Simulation summary

## VRhPt (C2/m)
r2SCAN results
maximum spin moment within an atomic sphere: 0.78 μ_B

## double perovskite Ca2LuTaO6
r2SCAN results
mean atoms-in-molecules (AIM) basin volume for Ca: 11.8 Å3
mean atoms-in-molecules (AIM) basin volume for Lu: 11.5 Å3
mean atoms-in-molecules (AIM) basin volume for Ta: 8.9 Å3
mean atoms-in-molecules (AIM) basin volume for O: 14.0 Å3

## K3InCl6 (P21/c)
r2SCAN+rVV10 results
formation energy relative to the convex hull: 0.0 meV/atom
cohesive energy: 3.35 eV atom⁻¹
density: 2.68 g/cm3

## Cs3Tl3CrBr8 (C2/m)
r2SCAN+U+rVV10 results
total magnetic moment per atom: 0.27 μB/atom

## Zn8Sb (I4/mmm)
r2SCAN results
minimum Zn–Zn interatomic distance: 2.60 Å
nearest-neighbour Zn–Sb distance: 2.95 Å

## Mg2Pt4AlSi3 (P-4m2)
r2SCAN results
ΔHf: -0.75 eV atom⁻¹

## Y4GeSbTe2 (P2/m)
r2SCAN+rVV10 results
bulk elastic modulus: 66 GPa

## Pr2Pd3Ge5 (Ibam)
r2SCAN results
average volume per atom: 19.2 Å³ per atom

## K2HgSnI4 (C2/m)
r2SCAN+rVV10 results
average volume per atom: 39.6 Å³ per atom

## La2Pd3Ge2 (C2/m)
r2SCAN results
ε1 at 633 nm: 0.42
imaginary part of the dielectric constant at a wavelength of 633 nm: 18

## NaPHSe3 (C2/m)
r2SCAN results
r²SCAN energy gap without spin-orbit interaction: 1.58 eV

## Sr8CaCu4Re3O24 (Pm-3m)
HSE06 results
magnitude of the largest Cu magnetic moment within atomic spheres: 0.99 μ_B